Computed values

RbUO$_{3}$Br in P2$_{1}$/m | r2SCAN+rVV10 | density: 5.78 g/cm³ | energy above competing phases: -21 meV/atom | cohesive energy: 5.65 eV/atom
Hf$_{3}$MoC$_{4}$ in R$\bar{3}$m, H$_{\mathrm{i}}$ | r²SCAN | binding energy of one added H atom: -0.78 eV | volume that one added H atom takes up: 6.8 Å³ | change of the cell's net moment with one H atom added: 0.00 μB
Ti$_{3}$GeO$_{8}$ in C222 | derived from a search for surface states (r2SCAN) (remark: may differ on a face or cut of like energy) | share of the crystal's semilocal gap that the face keeps: 92 %
inverse perovskite Ba$_{3}$PbO | r2SCAN+rVV10 | formation energy: -1.65 eV/atom